According to DFT-r2SCAN, monoclinic VCo2Ni8 (space group C2/m, monoclinic) has a formation energy per atom of -0.05 eV/atom.
According to DFT-r2SCAN, HfRhSn (space group P-62c) has a K_0 of 162 GPa.
According to DFT-r2SCAN, tetragonal LaCeGe4 (space group I-4m2, tetragonal) has a mean Bader basin volume V_Bader of La of 23.4 Å^3, a mean Bader basin volume V_Bader of Ce of 22.7 Å^3 and a mean Bader basin volume V_Bader of Ge of 24.0 Å^3.
At the r2SCAN+U level, monoclinic Ba3Hf2VO9 (space group C2/m, monoclinic) shows a mean Bader basin volume V_Bader of Ba of 21.3 Å^3, a mean Bader basin volume V_Bader of Hf of 9.8 Å^3, a mean Bader basin volume V_Bader of V of 7.0 Å^3 and a mean Bader basin volume V_Bader of O of 12.9 Å^3.
At the DFT-r2SCAN level, monoclinic Sr6IrAu3 (space group P2_1/c, monoclinic) shows a 5d-projected electron count per Ir site in the occupied bands of 9.0, an occupied Ir 5d band centre relative to E_F of -1.66 eV, a 5d-projected electron count per Au site in the occupied bands of 9.9 and an occupied Au 5d band centre relative to E_F of -4.52 eV.
At the DFT-r2SCAN level, rhombohedral Zn3Al2 (space group R-3m, rhombohedral) shows an optical absorption per unit volume of a small spherical particle in water between 400 and 700 nm of 4.9 μm²/μm³ and an optical absorption per unit volume of a small spherical particle in water between 700 and 1350 nm of 1.1 μm²/μm³.
According to DFT-r2SCAN, orthorhombic Sr3Zn4Si4 (space group Immm, orthorhombic) has a C11 of 145 GPa, a C12 of 28.0 GPa, a C13 of 33.8 GPa, a C22 of 93.7 GPa, a C23 of 32.4 GPa and a C33 of 143 GPa.
At the DFT-r2SCAN level, tetragonal Fe2Pd5Cu (space group I4/mmm, tetragonal) shows a maximum ρλ over the transport axes of 40.1 ×10⁻¹⁶ Ω m².